{"compound": "Pmn21 Cu2HgSiS4(110) on P63/m Ba4Ta2O9(10-12)", "method": "r2SCAN+rVV10", "W_sep [J m⁻²]": 0.720, "closest atomic contact across the interface [angstrom]": 1.61, "interfacial dipole [eV]": 1.87}
{"compound": "1L-LaOBr/1L-MoSe2", "method": "HSE06 with r2SCAN's spin-orbit shift", "computed E_g(MoSe2) [eV]": 1.79, "computed E_g(LaOBr) [eV]": 5.54}